Computed values

| compound | symmetry | system | method | remark | substitution energy E_sub [eV] |
|---|---|---|---|---|---|
| ScZnAlO4 | R3m | Li substituting for Zn, under -3% of biaxial strain in the (0001) plane (on the ordered crystal's own axes), 1 in 4 | AM05 | doubtful: it includes the strain energy of another functional's geometry | 0.8 |